Calculated properties

Task: estimate the PET-MAD-S 1.6 (machine-learned potential) result for Pb2ZnSe2Te (P-3m1) (on the lattice of Pb2CdSe2Te).
Answer: lowest optical phonon at the zone centre (negative if imaginary) -62.19 cm⁻¹

Task: estimate the GGA-PBEsol result for Sc2ZnIn (P4/mmm).
Answer: bulk modulus 79 GPa